Calculated properties

According to r2SCAN+rVV10 shifted to the HSE06 gap, CdPdCl4 (space group P21/c) has a refractive index at 589 nm (along b) of 2.06, a refractive index at 589 nm (at 15° from c) of 2.15 and a refractive index at 589 nm (at 11° from a) of 2.25.
At the r2SCAN+rVV10 level, orthorhombic Rb5As2Br2 (space group Cmce) shows a nearest neighbours (As–As) of 2.41 Å, a nearest neighbours (Rb–Br) of 3.41 Å and a nearest neighbours (Rb–As) of 3.49 Å.
At the DFT-r2SCAN level, monoclinic ZrSiAs2 (space group Pm) shows a shear modulus of 77.6 GPa, a Young's modulus of 188 GPa, a Poisson ratio of 0.21, a density of 5.98 g/cm³, a hydrostatic bulk modulus of 107 GPa and a universal anisotropy index of 0.25.
According to DFT-r2SCAN, hexagonal GdCu5 (remark: metallic, and in good metals electrons carry most of the heat) has a bulk over shear modulus of 2.69, a longitudinal sound speed of 4.50 km/s, a transverse sound speed of 2.24 km/s, a mean sound speed of 2.52 km/s, a Debye temperature of 306 K and a minimum lattice thermal conductivity of 0.83 W/(m K).